DFT results

* Ag5In (space group P4/mmm): PET-OMAD-S (machine-learned potential) elastic constant C11 90.33 GPa, elastic constant C12 104.1 GPa, elastic constant C13 91.00 GPa, elastic constant C33 114.8 GPa, elastic constant C44 39.65 GPa
* MoRuNiAl (space group F-43m, #216): PBEsol (remark: doubtful: the cell is unstable against strain in DFT) elastic constant C11 203.9 GPa, elastic constant C12 250.9 GPa, elastic constant C44 96.36 GPa